Computed values

When Rh2Pt3 [R-3m, no. 166] is calculated with PBEsol+DMFT, the computed band gap Eg is 0.00 eV. When BaAl2ZrO6 [R32, no. 155] is calculated with SevenNet-l3i5+D3(BJ) (machine-learned potential), the E_form is -2.94 eV per atom. When Cd5ZnSTe5 [Pmm2, no. 25] is calculated with r2SCAN, the E_form is -0.58 eV per atom. When TiTaRe2Mo2 [Imm2] (at 5 GPa) is calculated with PET-OMAD-S (machine-learned potential), the volume is 15.9 Å³ per atom. When Ti2Ni3 [Cmcm] (+1% uniaxial strain along [100]) is calculated with r2SCAN, the volume is 12.7 Å³ per atom. When MgPbHg2Te4 [I-42m, no. 121] is calculated with MGGAC, the computed band gap Eg is 0.91 eV. When SrSbAsO6 [P-31c, no. 163] is calculated with r2SCAN, the volume is 13.5 Å³ per atom. When Nb2VAu2 [I4/mmm] is calculated with PBEsol, the bulk modulus is 199 GPa.